Calculated properties

With DFT (r2SCAN), we obtain for GaAl4P4As (space group No. 160) (under 4 GPa pressure) a unit-cell edge length a of 3.844 Å, a cell parameter along the c axis of 47.08 Å, a mass density of 3.113 g/cm3, a mean nearest-neighbour distance of 2.344 Å, a d_min(P–first shell) of 2.335 Å and a maximum distance from P to its first-shell neighbors of 2.347 Å.

With DFT (LDA), we obtain for AlCu (space group P-6m2) (+1.6% biaxial strain in the (0001) plane) a minimum optical phonon frequency ω_min at the Γ point (imaginary modes negative) of 184.6 cm⁻¹.